Computed values

crystal & symmetry & functional & enthalpy of formation [eV/atom] \\
\hline
Mg-In-Ga compound Mg$_{2}$InGa$_{4}$ & P1, triclinic & r2SCAN meta-GGA & -0.04 \\
NpB$_{12}$H$_{12}$ & P1, triclinic & r2SCAN meta-GGA & -0.29 \\